- gas-phase reaction GaF3(PMe3) → GaF3 + PMe3: PBE0-D3(BJ) Ga-P bond distance to the departing ligand in the reactant complex 2.386 Å, total Mayer-Wiberg bond order to the leaving ligand 0.64, relaxed force constant of the bond that breaks 117 N/m, atoms-in-molecules (AIM) charge on the leaving ligand in the reactant 0.34 e, electronic dissociation energy to unrelaxed fragments 237 kJ/mol